Computed values

tetragonal AgGaSe$_2$(103)/tetragonal CuAlTe$_2$(103) heterojunction by r²SCAN+rVV10 with dielectric-dependent hybrid r²SCAN band edges (remark: not checked against measurements) -> VBO (AgGaSe$_2$ relative to CuAlTe$_2$) -0.72 eV, CBO (AgGaSe$_2$ relative to CuAlTe$_2$) -1.34 eV
Amm2 BaTiO3(100) on P-3m1 Nd2O2Se(01-11) by r²SCAN+rVV10 with HSE06 band edges (remark: 4f levels left out) -> VBO (BaTiO$_3$ relative to Nd$_2$O$_2$Se) -1.81 eV, CBO (BaTiO$_3$ relative to Nd$_2$O$_2$Se) -1.28 eV